DFT results

| Crystal | Case | Method | Remark | Infrared intensity per cell for polarization perpendicular to the surface [km/mol] |
|---|---|---|---|---|
| alpha-cristobalite SiO₂ (101) surface carrying 4.9 × 10¹⁴ single silanols/cm² | band of the Si-O stretch of OH bonded to Si (mixed with the bend of OH bonded to Si; motion of the slab's own bonds; 3 modes per cell) at the reacting site before the step O-H* + SiPh(OMe)3 → O-SiPh(OMe)2* + MeOH, 1.6 nm² surface cell | r2SCAN+rVV10 | not checked against measurements | 340 |
| otherwise H-passivated (110) surface of Si | band of the Ge-H stretch of GeH bonded to Ge and two Si (one mode per cell) at the reacting site after the step Si2H6(g) → Si2H5* + H* (at two bonded surface atoms (bare Ge and bare Ge)), 1.3 nm² surface cell | PBEsol | not checked against measurements; the product may have lower forms | 8.0 |